formula	system	functional	isotropic hyperfine interaction with the oxygen-17 nucleus [MHz]	axial component of the ¹⁷O hyperfine tensor, (A∥ − A_iso)/2 [MHz]	e²qQ/h for ¹⁷O [MHz]	local spin population from Voronoi analysis [electrons]
m-HfO2	Y_Hf-Mg_Hf complex, charge 0, spin 1/2, about C1 symmetry, nucleus: O with 3 Hf at 2.06 to 2.12 Å, 2.56 Å from the atom with the most spin	DD-PBE0 on HSE06 geometries	-8.35	-8.47	-0.93	0.047